First-principles data

formula	symmetry	theory	volume [Å³ per atom]
La3Au4Ge4	Immm	r2SCAN	22